crystal; space group; case; method; result
CuInHfS₄(110) surface; Imma; -; r²SCAN+rVV10; valence band maximum below the vacuum level 5.68 eV
KY₄Th₃As₆Te₂; P6₃/mmc; -; r²SCAN; E_form -1.68 eV/atom
Mg₂Hg₈SeS₉; P-4m2; -; r²SCAN; r2SCAN-calculated ε_inf 8.91
ordered Hg₀.₇₅Zn₀.₂₅F; P2₁/c; -; r²SCAN+rVV10; magnetic moment 0.00 μB per atom
stillwellite-type barium borophosphate; -; -; r²SCAN; r2SCAN-calculated ε_inf 2.76
Gd2Pd2O7; P21; neutral O vacancy, O-rich; r²SCAN; ΔE_f 0.94 eV
Sc₃As₂S; Immm; -; r²SCAN+rVV10; K_0 98 GPa
W4As3S8; P-3; -; r²SCAN; E_form -0.72 eV/atom
Cs₄RbBiNbO₃; P2₁/c; -; r²SCAN+rVV10; "modulus of rigidity 7 GPa; modulus of elasticity 18 GPa"
TlAl₇Cr₇GeSb₈O₄₈; C2; -; r²SCAN+U; E_form -2.17 eV/atom
Ba₂Ta₇O₉S; I4mm; -; r²SCAN; "elongation ratio of the Wulff shape 1; degree of flatness of the equilibrium particle shape 4.97; area fraction of the dominant facet family in the Wulff shape 72 %; area-averaged γ of the equilibrium crystal shape (ECS) 0.62 J m⁻²; formation energy at a particle size of 5 nm -2.353 eV/atom; Wulff shape sphericity Ψ 0.60"
Sr₃CuAsTe₂; P6₃/mmc; neutral tellurium vacancy defect; r²SCAN+rVV10; vacancy-induced change in total magnetic moment 0.00 μB
lithium borocarbide; P6₃/mmc; start: r²SCAN; G₀W₀@r²SCAN; "minimum direct gap from r²SCAN-based G₀W₀ 2.05 eV; E_g,dir − E_g (G0W0 on r2SCAN) 0.34 eV"
rock-salt strontia; -; -; the study of doping limits (r²SCAN, against HSE06's band edges); "E_pin(p-type) − E_VBM 0.19 eV; upper limit of the Fermi level under n-type doping, measured down from the CBM -0.35 eV"
Lu₂ZnSe₄; Pnma; -; r²SCAN+rVV10; K_0 64 GPa
Cs₂PtZn; P-3m1; -; r²SCAN+rVV10; magnetic moment 0.00 μB per atom
Li3AlSb2; I-42d; -; r²SCAN; volume 22.4 Å3/atom
Ni₅Pd₄; C2/m; -; r²SCAN; magnetic moment 0.63 μB per atom
Li₂CdSiSe₄; I-4; -; r²SCAN; "ρ 4.01 g/cm^3; E_hull (compound itself excluded from the hull) 6 meV/atom; E_coh 3.34 eV/atom"
Rb₃Mg₂BrCl₆; I4/mmm; -; r²SCAN+rVV10; "ρ 3.03 g/cm^3; E_hull (compound itself excluded from the hull) 12 meV/atom; E_coh 3.53 eV/atom"
ScMg2; P-3m1; interstitial H; r²SCAN; "binding energy (BE) of one additional H atom 1.04 eV; relaxation volume Ω_rel of an interstitial hydrogen atom 3.4 Å3; ΔM_tot of the cell on adding one H atom -1.28 μB"
K2Ca(HF2)4; P4/nnc; -; r²SCAN+U, scaled to measurement; photoluminescence (PL) emission energy of divalent manganese from r2SCAN with a Hubbard U correction 2.16 eV
KZr4AlC2O2; P63/mmc; -; r²SCAN; magnetic moment 0.00 μB per atom
TaTeCl₃; P2/c; -; r²SCAN; E_form -1.24 eV/atom